First-principles data

* HfCa2SiO6(100) surface (#14): r²SCAN surface energy 1.45 J/m2
* Mg7GeSe2S6 (#225): r²SCAN+rVV10 volume 18.5 Å³/atom
* Y3Sc7O14 (yttrium scandium oxide) (#1), (010) facet: r²SCAN surface energy 1.22 J/m2
* Mg2Ge3O8 (R-3m): HSE06 theoretical least direct gap 5.55 eV, density 4.94 g/cm³, energy above competing phases 35 meV/atom